{"formula": "InGaZnO4 quenched into the amorphous state at 270 K ps⁻¹", "case": "O atom (neighbours Ga at 1.82 Å (which has 4 O), Ga at 1.86 Å (4 O), Zn at 1.98 Å (5 O); 3.28 Å from the defect) at an O vacancy (charge 0; the missing O was bonded to 2 In and 2 Zn; nearest metals In at 1.4 Å, Zn at 2.0 Å, Zn at 2.0 Å, Zn at 3.3 Å and Ga at 3.3 Å)", "xc": "LAK on r2SCAN geometries", "remark": "such values missed their lab check; a learned potential made the glass; the structure isn't a minimum in HSE06; includes a lasting rearrangement of the glass", "quadrupole coupling C_Q of ¹⁷O [MHz]": 4.10, "field-gradient asymmetry η": 0.71}
{"formula": "amorphous phase of In-Ga-Zn-O with 2:1:1 cation stoichiometry", "case": "O atom (bonded to 2 In, 1 Ga and 1 Zn at 1.82 to 2.26 Å), defect-free, quenched sample 4", "xc": "r2SCAN with semicore states", "remark": "such values missed their lab check; a learned potential made the glass", "quadrupole coupling C_Q of ¹⁷O [MHz]": 4.51}
{"formula": "amorphous phase of In-Ga-Zn-O with 2:1:3 cation stoichiometry", "case": "O atom (bonded to 2 In and 2 Zn; to 1 In and 3 Zn without the defect; 3.40 Å from the defect) at interstitial H (charge -1; as H on metal; nearest metals Zn at 1.6 Å, Zn at 1.9 Å, Zn at 2.1 Å, Zn at 2.3 Å and Zn at 3.0 Å)", "xc": "DFT-r2SCAN", "remark": "such values missed their lab check; a learned potential made the glass; usually not the lowest form at this charge", "quadrupole coupling C_Q of ¹⁷O [MHz]": 1.91, "field-gradient asymmetry η": 0.62}
{"formula": "amorphous phase of In-Ga-Zn-O with 1:3:2 cation stoichiometry", "case": "O atom (bonded to 2 Ga and 1 Zn at 1.82 to 2.00 Å) (the lower in coupling of 2 such), defect-free, quenched sample 1", "xc": "DFT-r2SCAN", "remark": "such values missed their lab check; a learned potential made the glass", "quadrupole coupling C_Q of ¹⁷O [MHz]": 4.36, "field-gradient asymmetry η": 0.72}
{"formula": "amorphous phase of In-Ga-Zn-O with 1:2:1 cation stoichiometry", "case": "O atom (bonded to 2 In and 1 Ga; 2.94 Å from the defect) at interstitial H (charge +1; as a hydroxyl; nearest metals In at 2.5 Å, Ga at 2.5 Å, In at 2.6 Å, Ga at 3.0 Å and Ga at 3.0 Å)", "xc": "LAK on r2SCAN geometries", "remark": "such values missed their lab check; a learned potential made the glass; includes a lasting rearrangement of the glass", "quadrupole coupling C_Q of ¹⁷O [MHz]": 4.19}
{"formula": "amorphous phase of In-Ga-Zn-O with 3:1:1 cation stoichiometry", "case": "O atom (bonded to 3 In; 2.27 Å from the defect) at an O vacancy (charge +2; the missing O was bonded to 2 In, 1 Ga and 1 Zn; nearest metals Zn at 2.1 Å, In at 2.4 Å, Ga at 2.5 Å, In at 2.7 Å and Zn at 3.3 Å)", "xc": "DFT-r2SCAN", "remark": "such values missed their lab check; a learned potential made the glass; includes a lasting rearrangement of the glass", "quadrupole coupling C_Q of ¹⁷O [MHz]": -4.51, "field-gradient asymmetry η": 0.81}
{"formula": "amorphous phase of In-Ga-Zn-O with 3:1:2 cation stoichiometry", "case": "O atom (bonded to 2 In and 2 Zn at 1.98 to 2.21 Å) (the higher in coupling of 2 such), defect-free, quenched sample 2", "xc": "LAK on r2SCAN geometries", "remark": "such values missed their lab check; a learned potential made the glass; the sign means little, as η is near 1", "quadrupole coupling C_Q of ¹⁷O [MHz]": -1.85}
{"formula": "a-GaZnO (Ga:Zn = 1:5)", "case": "O atom (bonded to 2 Ga and 1 Zn; 2.53 Å from the defect) at an O vacancy (charge +2; the missing O was bonded to 1 Ga and 3 Zn; nearest metals Zn at 2.3 Å, Zn at 2.4 Å, Ga at 2.7 Å, Zn at 2.7 Å and Zn at 3.2 Å)", "xc": "DFT-r2SCAN", "remark": "such values missed their lab check; a learned potential made the glass", "quadrupole coupling C_Q of ¹⁷O [MHz]": 4.15, "field-gradient asymmetry η": 0.54}
{"formula": "a-InGaO (In:Ga = 3:1)", "case": "O atom (bonded to 2 In and 1 Ga; 3.25 Å from the defect) at an O vacancy (charge 0; the missing O was bonded to 3 In; nearest metals In at 1.8 Å, In at 2.2 Å, In at 2.3 Å, In at 2.8 Å and Ga at 3.8 Å)", "xc": "LAK on r2SCAN geometries", "remark": "such values missed their lab check; a learned potential made the glass", "quadrupole coupling C_Q of ¹⁷O [MHz]": 5.30}
{"formula": "a-InZnO (In:Zn = 1:3)", "case": "O atom (bonded to 4 Zn; 3.16 Å from the defect) at interstitial H (charge -1; as a hydroxyl; nearest metals Zn at 2.4 Å, In at 2.5 Å, Zn at 2.6 Å, In at 2.6 Å and Zn at 2.8 Å)", "xc": "HSE06 on r2SCAN geometries", "remark": "such values missed their lab check; a learned potential made the glass; metals trap two of the electrons, and in HSE06 such forms are almost never as stable as charge +1; includes a lasting rearrangement of the glass", "quadrupole coupling C_Q of ¹⁷O [MHz]": 2.42}
{"formula": "amorphous In-Ga-Zn oxide (In:Ga:Zn = 3:2:1)", "case": "O atom (bonded to 1 In, 1 Ga and 1 Zn; 2.85 Å from the defect) at an O vacancy holding two H (charge +2; as one H on metal and a hydroxyl; the missing O was bonded to 2 In, 1 Ga and 1 Zn; nearest metals Ga at 1.9 Å, Zn at 2.4 Å, In at 2.7 Å, In at 3.0 Å and In at 3.7 Å)", "xc": "LAK on r2SCAN geometries", "remark": "such values missed their lab check; a learned potential made the glass", "quadrupole coupling C_Q of ¹⁷O [MHz]": 4.85}
{"formula": "a-InZnO (In:Zn = 1:1)", "case": "O atom (bonded to 2 In and 2 Zn at 1.94 to 2.18 Å) (the higher in coupling of 2 such), defect-free, quenched sample 2", "xc": "DFT-r2SCAN", "remark": "such values missed their lab check; a learned potential made the glass", "quadrupole coupling C_Q of ¹⁷O [MHz]": 2.74, "field-gradient asymmetry η": 0.38}
{"formula": "amorphous In-Zn oxide (In:Zn = 1:2)", "case": "O atom (bonded to 1 In and 3 Zn at 1.94 to 2.32 Å), defect-free, quenched sample 2", "xc": "DFT-r2SCAN", "remark": "such values missed their lab check; a learned potential made the glass", "quadrupole coupling C_Q of ¹⁷O [MHz]": -1.21, "field-gradient asymmetry η": 0.82}
{"formula": "amorphous phase of In-Ga-Zn-O with 4:2:3 cation stoichiometry", "case": "O atom (bonded to 2 In and 1 Zn; 3.82 Å from the defect) at an O vacancy (charge +2; the missing O was bonded to 1 In, 1 Ga and 2 Zn; nearest metals Zn at 2.1 Å, In at 2.5 Å, Ga at 2.6 Å, Zn at 2.7 Å and Zn at 3.5 Å)", "xc": "LAK on r2SCAN geometries", "remark": "such values missed their lab check; a learned potential made the glass; includes a lasting rearrangement of the glass", "quadrupole coupling C_Q of ¹⁷O [MHz]": 4.82}
{"formula": "amorphous phase of In-Ga-Zn-O with 5:1:6 cation stoichiometry", "case": "O atom (bonded to 3 In; 3.16 Å from the defect) at an O vacancy (charge 0; the missing O was bonded to 2 In and 2 Zn; nearest metals In at 1.4 Å, Zn at 2.2 Å, Zn at 2.6 Å, Zn at 2.6 Å and In at 2.7 Å)", "xc": "HSE06 on r2SCAN geometries", "remark": "such values missed their lab check; a learned potential made the glass", "quadrupole coupling C_Q of ¹⁷O [MHz]": 5.02}
{"formula": "Ga2O3 in the amorphous state", "case": "O atom (bonded to 3 Ga at 1.85 to 2.03 Å), defect-free, quenched sample 3", "xc": "r2SCAN with semicore states", "remark": "such values missed their lab check; a learned potential made the glass", "quadrupole coupling C_Q of ¹⁷O [MHz]": 5.26}
{"formula": "In2O3 in the amorphous state", "case": "O atom (bonded to 4 In; 3.12 Å from the defect) at an O vacancy (charge +2; the missing O was bonded to 3 In; nearest metals In at 2.4 Å, In at 2.6 Å, In at 2.8 Å, In at 3.8 Å and In at 3.9 Å)", "xc": "HSE06 on r2SCAN geometries", "remark": "such values missed their lab check; a learned potential made the glass", "quadrupole coupling C_Q of ¹⁷O [MHz]": -4.07}
{"formula": "amorphous In-Ga oxide (In:Ga = 1:1)", "case": "O atom (bonded to 2 In and 1 Ga; 3.83 Å from the defect) at interstitial H (charge +1; as a hydroxyl; nearest metals In at 2.7 Å, In at 2.7 Å, In at 2.9 Å, Ga at 2.9 Å and In at 3.0 Å)", "xc": "LAK on r2SCAN geometries", "remark": "such values missed their lab check; a learned potential made the glass", "quadrupole coupling C_Q of ¹⁷O [MHz]": 3.67}
{"formula": "amorphous phase of In-Ga-Zn-O with 4:1:1 cation stoichiometry", "case": "O atom (bonded to 2 In and 1 Ga; 3.84 Å from the defect) at interstitial H (charge -1; as H on metal; nearest metals Zn at 1.6 Å, In at 1.8 Å, In at 3.0 Å, Ga at 3.2 Å and In at 3.2 Å)", "xc": "DFT-r2SCAN", "remark": "such values missed their lab check; a learned potential made the glass; usually not the lowest form at this charge", "quadrupole coupling C_Q of ¹⁷O [MHz]": 3.48, "field-gradient asymmetry η": 0.54}
{"formula": "a-GaZnO (Ga:Zn = 1:1)", "case": "O atom (bonded to 2 Ga and 1 Zn; 3.43 Å from the defect) at an O vacancy holding two H (charge +2; as one H on metal and a hydroxyl; the missing O was bonded to 2 Ga and 2 Zn; nearest metals Ga at 1.8 Å, Zn at 2.6 Å, Zn at 2.9 Å, Ga at 3.0 Å and Zn at 3.1 Å)", "xc": "HSE06 on r2SCAN geometries", "remark": "such values missed their lab check; a learned potential made the glass", "quadrupole coupling C_Q of ¹⁷O [MHz]": 7.08}
{"formula": "amorphous phase of In-Ga-Zn-O with 1:1:2 cation stoichiometry", "case": "O atom (bonded to 1 In and 3 Zn; 3.96 Å from the defect) at interstitial H (charge -1; as a hydroxyl; nearest metals Ga at 2.5 Å, In at 2.7 Å, Ga at 2.8 Å, In at 3.0 Å and Zn at 3.1 Å)", "xc": "HSE06 on r2SCAN geometries", "remark": "such values missed their lab check; a learned potential made the glass; the structure isn't a minimum in HSE06; metals trap two of the electrons, and in HSE06 such forms are almost never as stable as charge +1; includes a lasting rearrangement of the glass", "quadrupole coupling C_Q of ¹⁷O [MHz]": 0.83}